Simulation summary

r2SCAN with semicore states run on amorphous InGaZnO4 (a-InGaZnO4), Zn atom (bonded to 4 O at 1.94 to 1.99 Å), defect-free, quenched sample 5 (remark: such values missed their lab check; a learned potential made the glass) finished: ⁶⁷Zn C_Q = 25.0 MHz